DFT results

Within transition-state theory on rev-vdW-DF2//r2SCAN+rVV10, the reaction H* + H* → H2(g) (recombinative desorption) with one atom from each of two neighbouring top atoms that aren't dimerised (SiH-H and SiH-H) on hydrogen-passivated silicon (001) 2×1 surface at −3.0% strain parallel to the surface (2.22 nm² cell) (remark: r2SCAN+rVV10 missed its lab check on barriers; a lower path may exist) is found to have a log10 k (k in s⁻¹) at 400 °C of -5.0, a log10 k (k in s⁻¹) at 600 °C of -0.8, a log10 k (k in s⁻¹) at 800 °C of 1.9 and a log10 k (k in s⁻¹) at 1000 °C of 3.8.

The reaction O-H* + O-Co(C5H5)* → (O)2Co* + CpH (later ligand exchange; following O-H* + CoCp2 → O-Co(C5H5)* + CpH; the grafted Co is bonded to one O and one OH of the surface) on amorphous SiO2 with 4.1 OH/nm² (1.45 nm² cell) was studied in transition-state theory on ωB97M-V//r2SCAN+rVV10 (remark: r2SCAN+rVV10 missed its lab check on barriers; a spin crossing wasn't calculated; one patch of a glass that a learned potential made; the products lie above the transition state), where its log10 k (k in s⁻¹) at 100 °C equals 2.0, its log10 k (k in s⁻¹) at 200 °C equals 4.3, its log10 k (k in s⁻¹) at 300 °C equals 5.8 and its log10 k (k in s⁻¹) at 400 °C equals 6.9.

The reaction Si2H6(g) → Si2H5* + H* (dissociative adsorption) at the two atoms of one dimer (bare Ge and bare Ge) on unpassivated, adsorbate-free Si(001) surface, 2×1 (2.36 nm² cell) was studied in transition-state theory on HSE06-D3(BJ)//r2SCAN+rVV10 (remark: r2SCAN+rVV10 missed its lab check on barriers), where its log k (base 10, s⁻¹) referenced to the adsorbed state, T = 800 °C equals 9.3 and its log k (base 10, s⁻¹) referenced to the adsorbed state, T = 1000 °C equals 9.8.